First-principles data

C28H16N2 in C2/c, [010], [001] shear strain component = +2.4% / r2SCAN+D3(BJ) (remark: doubtful) / directionally averaged hole effective mass (harmonic mean) 4.926 mₑ
Kr in P63/mmc, at 4 GPa / r2SCAN+D3(BJ) / directionally averaged hole effective mass (harmonic mean) 1.266 mₑ
HfZr2PtSe8 in P1 / r2SCAN+D3(BJ) / directionally averaged hole effective mass (harmonic mean) 0.345 mₑ / energy relative to the P2/m ordering 13.97 meV/atom
Na2AgTlF6 (sodium silver thallium fluoride) in R3, (11-20) biaxial strain, ε_∥ = -3%, ε_⊥ = 0 / HSE06 (remark: doubtful) / directionally averaged hole effective mass (harmonic mean) 6.879 mₑ
LiCd2GaS4 in I-4, +3% biaxial strain in the (001) plane / GLLB-SC / directionally averaged hole effective mass (harmonic mean) 0.651 mₑ
CsTaCl6 (cesium tantalum chloride) in R-3 / r²SCAN (remark: doubtful) / directionally averaged hole effective mass (harmonic mean) 2.199 mₑ
C6Al2Cl10N2S4 in P-1, at a pressure of 0.5 GPa / r2SCAN+D3(BJ) / directionally averaged hole effective mass (harmonic mean) 2.960 mₑ
BaSrSbBr in R3m / r2SCAN+rVV10+SOC / directionally averaged hole effective mass (harmonic mean) 0.540 mₑ
Cu2SiSe3 in Cc, (010) biaxial strain, ε = +2.25% / PBEsol (remark: doubtful: the gap is so narrow that the bands may be inverted) / directionally averaged hole effective mass (harmonic mean) 0.386 mₑ
NaSr2Pb2B3N6 in Fmmm / AM05 (remark: doubtful) / directionally averaged hole effective mass (harmonic mean) 0.551 mₑ
Au3NbS3Se in R3m, on the lattice of Ag3NbS3Se / LDA / directionally averaged hole effective mass (harmonic mean) 0.561 mₑ
C4H16B5NO11 in P1, -1.5% biaxial strain in the (001) plane / HSE12 (remark: doubtful) / directionally averaged hole effective mass (harmonic mean) 6.621 mₑ
ordered Rb0.5Na0.5PbSb0.25As0.75 in Cm, (001) biaxial strain, ε_∥ = +2%, ε_⊥ = 0 / PBEsol (remark: doubtful: the gap is so narrow that the bands may be inverted) / directionally averaged hole effective mass (harmonic mean) 0.398 mₑ
ordered Cd0.125Hg0.375Mg0.5S0.25Se0.75 in Cm, +2% strain applied along the [010] axis / r²SCAN / directionally averaged hole effective mass (harmonic mean) 0.276 mₑ / strain energy per atom 1.421 meV/atom / uniaxial tensile stress (negative in compression) 0.864 GPa
C8H6I4 in P-1, at a pressure of 4.5 GPa / r2SCAN+D3(BJ) / directionally averaged hole effective mass (harmonic mean) 0.811 mₑ
tetragonal SrZrO3, at a pressure of 12 GPa / TASK (remark: doubtful) / directionally averaged hole effective mass (harmonic mean) 0.812 mₑ